First-principles data

We ran PBE-D3 on HF with TFA additive at 280 °C, 15000 Pa (remark: the pressure is the additive's, beside 1,000 Pa of HF) and found that its helper's share of the nitride's rate is 0.86, its helper's saddle energy on oxide is 0.03 eV, its log10 of the nitride's etch rate in nm/min is 0.50 and its log10 of the selectivity for nitride is 3.49.